Simulation summary

Substitutional S on the O site (SO) in alpha-gallium sesquioxide [R-3c, No. 167] was studied in HSE, where its distance from the S atom to its nearest neighbour, O (charge +4) equals 1.59 Å and its displacement of the S atom from the lattice site (charge +4) equals 1.44 Å.